{"compound": "monoclinic Cu₁₆Mg₈H", "space_group": "Cm, no. 8", "system": "non-spin-polarized", "method": "r²SCAN", "theoretical density [g/cm³]": 5.92, "cohesive energy (E_coh) [eV/atom]": 3.24, "electronic density of states at the Fermi level N(EF) [per eV per atom]": 0.352}
{"compound": "cubic AgSr₃O₄", "space_group": "Pm3̄m, no. 221", "method": "r²SCAN", "net magnetization [μ_B/atom]": 0.0}
{"compound": "MgZn15V16O48", "space_group": "P1", "method": "r2SCAN+U", "mean atomic volume [Å³ per atom]": 11}
{"compound": "hexagonal Sc₂AsSe", "space_group": "P6₃/mmc, no. 194", "system": "(202̄1) slab", "method": "GGA-PBEsol", "specific surface energy [J/m^2]": 1.0}
{"compound": "orthorhombic NbThGe₂", "space_group": "Pnma, no. 62", "system": "(011) slab", "method": "r2SCAN+rVV10", "specific surface energy [J/m^2]": 1.7}
{"compound": "rhombohedral TiRbSe₂", "space_group": "R3̄m, no. 166", "method": "r2SCAN+rVV10", "remark": "the magnetic order is undecided", "net magnetization [μ_B/atom]": 0.0}
{"compound": "tetragonal ZnFe", "space_group": "P4/mmm, no. 123", "method": "r²SCAN", "maximum local magnetic moment [Bohr magnetons]": 2.73, "magnetization [T]": 1.18, "modulus of the electron spin polarization P(EF) [%]": 39, "min(E_non-FM) − EFM [meV per magnetic atom]": 49}
{"compound": "tetragonal AuMn₂Ti₃", "space_group": "P4/mmm, no. 123", "method": "r²SCAN", "incompressibility [GPa]": 87}
{"compound": "tetragonal Pt₅RbGe₂", "space_group": "P4/mmm, no. 123", "method": "r²SCAN", "remark": "the magnetic order is undecided", "maximum local magnetic moment [Bohr magnetons]": 0.23, "magnetization [T]": 0.04, "modulus of the electron spin polarization P(EF) [%]": 12, "min(E_non-FM) − EFM [meV per magnetic atom]": 0.0}
{"compound": "hexagonal C40 titanium disilicide", "system": "(112̄1) slab", "method": "r²SCAN", "work function [eV]": 4.1, "observed": "TiSi2 (Fddd): work function = 3.95 eV"}
{"compound": "rhombohedral InErTe₂", "space_group": "R3̄m, no. 166", "method": "r²SCAN", "incompressibility [GPa]": 33}
{"compound": "columbite-type tin dioxide", "method": "r2SCAN, quasi-harmonic to first order", "r²SCAN orientation-averaged coefficient of linear thermal expansion at 300 K [ppm/°C]": 4.0, "linear thermal expansivity α averaged from 300 K to 1000 K using the r2SCAN meta-GGA [ppm/°C]": 5.4, "average Grüneisen parameter at 300 K (r2SCAN)": 0.92, "αV BT (300 K, r²SCAN) [MPa/K]": 2.37, "observed": "SnO2 (P42/mnm): linear thermal expansion coefficient = 4 10⁻⁶/K (298 to 623 K); SnO2 (rutile, P42/mnm): Grüneisen parameter = 0.892 (298 K, thermodynamic, from measured expansion, bulk modulus and heat capacity)"}